crystal & space group & system & functional & remark & maximum short-time (τ = 0) d-shell moment [μB] \\
\hline
Y2Pd5Cu5 & Pmmm & zirconium atom occupying an yttrium lattice site (18-fold site), 1 in 4 & PBEsol+DMFT & doubtful: differences from other cells or methods may come from unequal k-meshes, smearings or other settings & 0.666 \\
W2V2S7Se & Cm & neutral V vacancy (site 1 of 2), 24-atom cell & PBEsol+DMFT & - & 1.780 \\
NbSn3S8 & P3m1 & Sb substituting for S (site 3 of 8), 1 in 24 & PBEsol+DMFT & - & 1.693 \\
LuCu2O4 & I41/a & mercury atom occupying a copper lattice site, 1 in 8 & PBEsol+DMFT & - & 0.868 \\